DFT results

[DFT (r2SCAN)] Pt [Fm-3m], intrinsic stacking fault on (111), under 2% tensile biaxial strain in the plane (remark: rough): dilatation normal to the fault plane = 0.07 Å